DFT results

ordered Zr0.5Ti0.5O2 (Cmmm, orthorhombic) by vdW-DF-C09 (remark: doubtful) -> effective mass of electrons 0.89 m0
BiNa2SbO6 (R3, rhombohedral), +1% biaxial strain in (0001), no Poisson relaxation by DFT-PBE -> effective mass of electrons 0.42 m0
ordered Ga1.5Al0.5O3 (R3, rhombohedral), -1% equibiaxial strain in (0001) by DFT-PBE -> effective mass of electrons 0.27 m0
AlCdS2Cl (P2/m, monoclinic), at p = 1.5 GPa by DFT (LDA) -> effective mass of electrons 0.25 m0
GeSc2Se2Te2 (Imm2, orthorhombic) by DFT-r2SCAN -> effective mass of electrons 0.48 m0
Ti2Pb4Sb2O13 (Imm2, orthorhombic) by DFT (LDA) -> effective mass of electrons 0.30 m0
MgLi6F8 (Fm-3m, cubic), +2% biaxial strain in (110), no Poisson relaxation by DFT-PBEsol -> effective mass of electrons 0.73 m0
ZnB2ZrO6 (R-3) by DFT-PBE (remark: doubtful) -> effective mass of electrons 4.39 m0
AuCl, sheet by WC -> effective mass of electrons 3.03 m0
RbH (Fm-3m, cubic), fixed KH cell by DFT-PBEsol -> effective mass of electrons 0.43 m0
TiSiO4 (P2/c, monoclinic), at p = 8 GPa by DFT-PBEsol (remark: doubtful) -> effective mass of electrons 2.11 m0
WMoO6 (Cmm2), +1.5% uniaxial strain along [001] by DFT-PBE (remark: doubtful) -> effective mass of electrons 0.39 m0
SnCsClI2 (Pmmm, orthorhombic), -0.5% [010] uniaxial strain by PBE+D3(BJ) -> effective mass of electrons 0.82 m0
BiPSeTe2, 2D form by DFT (LDA) -> effective mass of electrons 0.09 m0
8H-ZnS, -1% equibiaxial strain in (0001) by DFT (LDA) -> effective mass of electrons 0.17 m0 [experimental value: unstrained ZnS (phase not stated): electron mass 0.28 m_e (300 K)]
InScO3 (R-3) by DFT-PBEsol -> effective mass of electrons 0.43 m0